According to PBEsol, the band of the symmetric C-H stretch of CH3 bonded to Si (2 modes per cell) at the reacting site after the step O-H* + SiMe2(NMe2)2 → O-SiMe2(NMe2)* + HNMe2 on (101) surface of α-cristobalite SiO2 with 4.9 Q³ silanols/nm² (1.6 nm² supercell) (remark: not checked against measurements; the product may have lower forms; rough, from few k-points) has an IR intensity per cell summed over both in-plane directions of 3.5 km/mol.